With DFT (LDA), we obtain for intermetallic LaScMo₁₀ (I4/mmm) (remark: doubtful: it includes the strain energy of another functional's geometry) a mixing energy relative to ScMo₅ and LaMo₅ in the P4/mmm structure of 8.159 meV/atom.